At the r2SCAN level, triclinic Ni$_9$Si (space group P-1) shows a maximum local magnetic moment of 0.63 Bohr magnetons, a net magnetization of 0.53 T, a magnitude of the spin polarisation P at the Fermi energy of 64 % and an energy change from FM to the most stable non-FM ordering of 29 meV per magnetic atom.
At the PBEsol level, tetragonal AcRhAsO (space group P4/nmm) (remark: the magnetic order is undecided) shows a maximum local magnetic moment of 0.15 Bohr magnetons, a net magnetization of 0.03 T, a magnitude of the spin polarisation P at the Fermi energy of 15 % and an energy change from FM to the most stable non-FM ordering of 0.0 meV per magnetic atom.
At the r²SCAN+U level, Mg7Fe2O9 (space group C2) shows a maximum local magnetic moment of 3.39 Bohr magnetons, a net magnetization of 0.00 T and an energy change from FM to the most stable non-FM ordering of -29 meV per magnetic atom.
According to r2SCAN, tetragonal Sc$_{10}$RuRhPd$_6$CuHg (space group P4/nmm) has a maximum local magnetic moment of 0.41 Bohr magnetons, a net magnetization of 0.02 T, a magnitude of the spin polarisation P at the Fermi energy of 2 % and an energy change from FM to the most stable non-FM ordering of 8 meV per magnetic atom.
At the r2SCAN level, orthorhombic Mg$_{11}$Zn$_4$TiS$_{16}$ (space group Fmm2) (remark: the magnetic order is undecided) shows a maximum local magnetic moment of 1.37 Bohr magnetons, a net magnetization of 0.04 T, a magnitude of the spin polarisation P at the Fermi energy of 85 % and an energy change from FM to the most stable non-FM ordering of 2 meV per magnetic atom.
According to r2SCAN, monoclinic CeBiMg$_2$Mo$_6$O$_{24}$ (space group P2$_1$) (remark: the magnetic order is undecided) has a maximum local magnetic moment of 0.12 Bohr magnetons and a net magnetization of 0.02 T.
At the r²SCAN+U level, triclinic Sr$_{16}$Co$_7$PdMo$_8$O$_{48}$ (space group P-1) (remark: the magnetic order is undecided) shows a maximum local magnetic moment of 2.62 Bohr magnetons, a net magnetization of 0.10 T and an energy change from FM to the most stable non-FM ordering of -6 meV per magnetic atom.
According to r2SCAN, tetragonal Mn$_4$Co$_5$Sb$_4$ (space group I4/m) (remark: the magnetic order is undecided) has a maximum local magnetic moment of 3.79 Bohr magnetons and a magnitude of the spin polarisation P at the Fermi energy of 0.00 %.
According to r²SCAN+rVV10, triclinic Li$_2$V$_7$Si$_4$S$_{16}$ (space group P1) (remark: the magnetic order is undecided) has a maximum local magnetic moment of 2.36 Bohr magnetons, a net magnetization of 0.07 T and an energy change from FM to the most stable non-FM ordering of -35 meV per magnetic atom.
At the r2SCAN level, Sc4HC2SbO (space group P63mc) (remark: the magnetic order is undecided) shows a maximum local magnetic moment of 0.06 Bohr magnetons, a net magnetization of 0.01 T and a magnitude of the spin polarisation P at the Fermi energy of 59 %.
At the r2SCAN level, orthorhombic Cu$_2$PdAuO$_4$ (space group Pnnm) (remark: the magnetic order is undecided) shows a maximum local magnetic moment of 0.50 Bohr magnetons, a net magnetization of 0.00 T, a magnitude of the spin polarisation P at the Fermi energy of 0.00 % and an energy change from FM to the most stable non-FM ordering of -3 meV per magnetic atom.
According to r²SCAN+U+rVV10, Cu2(SeO2)(SeO4)2 (space group P1) has a maximum local magnetic moment of 0.74 Bohr magnetons, a net magnetization of 0.00 T and an energy change from FM to the most stable non-FM ordering of -9 meV per magnetic atom.